Compound & Case & Method & Remark & Adsorption energy (negative if bound) [eV] \\
\hline
HCl adsorbed on α-quartz SiO2(0001) with 9.7 F per nm² & coverage 0.70 per nm², intact & CCSD(T)-corrected RPA+rSE//r²SCAN+rVV10 & not checked against measurements & -0.17 \\
MeOH adsorbed on Si(111), with one Cl on each top Si atom & coverage 0.87 per nm², intact & RPBE-D3//r²SCAN+rVV10 & not checked against measurements & -0.20 \\
Hf(NMe2)4 adsorbed on amorphous HfO2 with 6.7 F per nm² & 0.84 intact molecules per nm² & r²SCAN+rVV10 & not checked against measurements; one small patch, and a learned potential made the glass; the surface is metastable, as it has a lower form & -2.92 \\
SiH$_2$I$_2$ adsorption complex on OH-covered amorphous Al$_2$O$_3$, with 7.2 OH groups/nm² & 0.90 intact molecules per nm² & HSE06-D3//r²SCAN+rVV10 & not checked against measurements; partly dissociated, with a bond stretched by over 18%; one small patch, and a learned potential made the glass; the surface is metastable, as it has a lower form; a bond of the surface opens & -1.60 \\